First-principles data

At the rev-vdW-DF2 level, the reaction HCl* → Cl* + H* on Si-terminated IrSi(011) (axes b < a < c) precovered with 5.1 OH per nm² (slab area 1.57 × 10⁻¹⁴ cm² per cell) shows a Cl-H distance in the transition state (breaking bond) of 1.44 Å, a magnitude of the transition state's imaginary frequency (rigid slab) of 81 cm-1, a net Bader charge on the adsorbate in the transition state of -0.14 e and a zero-point correction to the forward barrier of -0.08 eV.